Simulation summary

Fe2SiGe (P4/mmm) | DFT-LDA | elastic modulus C13 148.1 GPa | elastic modulus C33 450.0 GPa | elastic modulus C44 66.22 GPa | Poisson's ratio (Voigt–Reuss–Hill average) 0.333 | polycrystalline P-wave velocity 6.703 km/s | transverse wave speed cT in a polycrystalline solid 3.354 km/s